Calculated properties

r2SCAN+rVV10 run on SiO2/Si(001) interface, Si dangling bond (backed by three Si, a centre of the Pb family) near the interface, 0.9 Å into the Si from interface 1, total charge 0, reaction: Si-H + H2O → Si-OH + H2 (remark: one path at one site in one model; the reactants have a lower arrangement; not checked against measurements) finished: activation energy of the forward reaction = 1.28 eV, energy change of the reaction (products minus reactants) = -0.68 eV